At the r²SCAN level, Va_N^{0} in monoclinic Zr8O3N (space group C2/m) (N-rich growth conditions) shows a ΔEf of 4.01 eV.
At the r2SCAN+rVV10 level, Va_Ag^{0} in hexagonal Ba2AgAsS (space group P6_3/mmc) (Ag-rich growth conditions) shows a ΔEf of 0.46 eV.
At the r²SCAN level, Va_Ni^{0} in tetragonal TaNi2Pd (space group P4/nmm) (Ni-rich growth conditions) shows a ΔEf of 1.65 eV.
At the r²SCAN level, Va_N^{0} in hexagonal CrMoN2 (space group P6_3/mmc) (N-rich growth conditions) shows a ΔEf of 1.12 eV.
At the r²SCAN level, a neutral O vacancy in In2VO4(AsO4) (space group Pmc21) (O-rich) shows a ΔEf of 2.40 eV.
At the r2SCAN+rVV10 level, Va_Cd^{0} in tetragonal Li2Hg3Cd6SnTe4Se8 (space group P-4) (Cd-rich growth conditions) shows a ΔEf of 3.51 eV.
According to r²SCAN, Va_Zn^{0} in cubic Lu2AgZn (space group Fm-3m) (Zn-rich growth conditions) has a ΔEf of 1.52 eV.
According to r2SCAN+rVV10, Va_Te^{0} in monoclinic Sr12Ca4BiAs3Te10 (space group Pm) (Te-rich growth conditions) has a ΔEf of 4.04 eV.
At the r²SCAN level, Va_O^{0} in rhombohedral lithium orthomolybdate (Li2MoO4) (space group R-3) (O-rich growth conditions) shows a ΔEf of 5.29 eV.
According to r2SCAN+D4, Va_Se^{0} in hexagonal GaAl2Se3 (space group P6_3/mcm) (Se-rich growth conditions) has a ΔEf of 3.46 eV.
According to r²SCAN, a neutral O vacancy in scheelite-type BaMoO4 (space group I41/a) (O-rich) has a ΔEf of 5.27 eV.
According to r2SCAN+rVV10, Va_Cu^{0} in monoclinic Hf5Pt2Cu3In3Sn2 (space group C2) (Cu-rich growth conditions) has a ΔEf of 2.07 eV.
At the r²SCAN level, Va_N^{0} in triclinic CrZr31O15N33 (space group P1) (N-rich growth conditions) shows a ΔEf of 0.97 eV.
According to r²SCAN, Va_O^{0} in cubic Ba8HfIr4Ta3O24 (space group Pm-3m) (O-rich growth conditions) has a ΔEf of 4.33 eV.
At the r²SCAN level, Va_S^{0} in tetragonal Zn15Co16TiS32 (space group P-4) (S-rich growth conditions) shows a ΔEf of 3.89 eV.
According to r²SCAN, Va_O^{0} in orthorhombic MgZr2O5 (space group Cmcm) (O-rich growth conditions) has a ΔEf of 6.72 eV.
At the r2SCAN+rVV10 level, Va_Sb^{0} in monoclinic SbAsS3 (space group P2_1/c) (Sb-rich growth conditions) shows a ΔEf of 2.00 eV.
According to r²SCAN, Va_N^{0} in orthorhombic MgTiN2 (space group Pnma) (N-rich growth conditions) has a ΔEf of 3.13 eV.
At the r²SCAN level, a neutral Cu vacancy in RhCu9Al8 (space group R-3m) (Cu-rich) shows a ΔEf of 0.43 eV.
According to r²SCAN, Va_N^{0} in tetragonal ErHfN2 (space group I4_1/amd) (N-rich growth conditions) has a ΔEf of 4.35 eV.
According to r²SCAN, a neutral Co vacancy in L10 CoPt (space group P4/mmm) (Co-rich) has a ΔEf of 1.28 eV.
At the r2SCAN+rVV10 level, Va_B^{0} in orthorhombic LiBN (space group Immm) (B-rich growth conditions) shows a ΔEf of 4.48 eV.
According to r2SCAN+rVV10, Va_In^{0} in tetragonal ordered Hg0.25Cd0.75In2Se4 (space group P-4) (In-rich growth conditions) has a ΔEf of 3.72 eV.
According to r²SCAN, a neutral N vacancy in Zr15WO9N16 (space group R3) (N-rich) has a ΔEf of 1.52 eV.